Calculated properties

1. CaInN [#129], wavelength: 633, thickness: 10: DFT (r2SCAN) yellowness b* 8, chroma C* 8, share of sunlight that a flat surface absorbs 47 %, transmittance of daylight through a film 10 nm thick 57 %, width of the hyperbolic range of photon energy 1.49 eV, contrast of the reflectance between polarisations at 633 nm 9 points